crystal & space group & system & theory & remark & calculated energy gap [eV] & experiment \\
\hline
MgSn4Se5 & R-3m & +1% biaxial strain in the (0001) plane & HSE06 hybrid DFT & - & 0.00 & - \\
rock-salt TlBr & Fm-3m & - & HSE06 hybrid DFT & - & 3.01 & TlBr (Pm-3m): band gap = 2.7 eV \\
Sb2SnSe5 & P1, triclinic & -2.4% biaxial strain in the (001) plane & HISS & - & 2.34 & - \\
Ta3Ir & Pm-3n, cubic & on the lattice of Mo3Ir & TPSS & - & 0.00 & unstrained Ta3Ir (A15, Pm-3n): band gap = 0 eV (a metal, no gap) \\
YSc3C2S2 & P3m1, trigonal & - & HSE06 hybrid DFT & doubtful & 0.42 & - \\
barium metastannate & Cmcm, orthorhombic & - & HSE06 hybrid DFT & - & 3.60 & BaSnO3 (perovskite, Pm-3m): band gap = 3.0 eV (approximate) \\
In7AlAs8 & F-43m, cubic & - & evGW@r2SCAN & - & 0.63 & - \\
ZrNb2Al2 & P4/mbm & - & HSE06 hybrid DFT & - & 0.00 & - \\